Calculated properties

Formula, Space group, Functional, Calculated band gap [eV], measured
α-tungsten(VI) oxide, P4/ncc, GGA-PBE, 0.78, WO3 (phase not stated): band gap 2.6 eV (direct)